DFT results

In3AsS3 (space group Cm, No. 8) by r2SCAN and r2SCAN+rVV10 → low-frequency dielectric constant 13.2
MgZnO2 (space group Pmc21) by r2SCAN (remark: signs depend on the cell's orientation) → EO coefficient r33 -3.33 pm/V, EO coefficient r23 1.37 pm/V, EO coefficient r13 1.16 pm/V, EO coefficient r42 1.09 pm/V, EO coefficient r51 1.03 pm/V